Computed values

Formula	Space group	Theory	Remark	Mixing energy relative to CsO and RbO in the Cmce structure [meV atom⁻¹]
Cs3RbO4	C2	GAM	doubtful: it includes the strain energy of another functional's geometry	4.667